DFT results

Formula; Space group; Case; lab value; Functional; Result
V5Pd; P4/mmm; +1.6% biaxial strain in the (001) plane, other dimensions held; -; r2SCAN; "average nearest-neighbor distance ⟨d_NN⟩ 2.591 Å; shortest V–neighbor distance in the first coordination shell 2.550 Å; longest V–neighbour distance in the first coordination sphere 3.049 Å"
Ag₁₂AuCu; Cmmm; [100] axis strained uniaxially by -0.5%; -; r2SCAN; average DOS within approximately ±0.4 eV of the Fermi level 0.253 states/eV per atom
BCeCu₃; Pm3̄m; with the lattice vectors of CeRh₃B; -; LDA; spin polarisation near the Fermi level 77.83 %
AGSe; P3m1; -; AgGaSe2 (I-42d): band gap 1.8 eV; HSE06; theoretical min. direct gap 1.136 eV